| formula | system | method | result |
|---|---|---|---|
| first TS in the Al-O bond-breaking reaction of H2PO4⁻(aq) with the Al2O3 model cluster Al(OH)2(H2O)-OAl(OH)2(H2O) | 3 further explicit waters, etchant at 1 mol/L, a path on which the metal first binds the new group; at this point: Al-O forms and H transfer | B3LYP-D4/C-PCM | Al-O distance (bond to the leaving group) 1.842 Å; magnitude of the imaginary frequency 119 cm-1; Al-O distance (forming bond) 2.458 Å; angle between the forming bond and the bond to the leaving group 74 degrees |
| transition state of the gas-phase ligand exchange Al(CH3CH(CH3)O)(CH3)2 + GeH4 → AlH(CH3)2 + GeH3OCH(CH3)2 | singlet pathway | ωB97X-D3(BJ) | Al-O distance (breaking bond) 1.81 Å; Al-O Mayer bond order (breaking bond) 0.69; Ge-H distance (breaking bond) 1.76 Å; Ge-H Mayer bond order (breaking bond) 0.51; Al-H distance (forming bond) 1.74 Å; Al-H Mayer bond order (forming bond) 0.41 |